Simulation summary

a bilayer of α-In2Se3-type Al2Se3 (fourfold side down) in AbBcA AcCbA stacking, sites lettered from the bottom, anions in capitals by r2SCAN+rVV10 (remark: not checked against measurements; rough, as the gap is nearly or fully closed) => energy relative to AbBcA BaAcB stacking 67.37 meV per unit cell, interlayer spacing between the facing atomic planes 3.970 Å, electrostatic potential step (vacuum above minus below) -3819.8 mV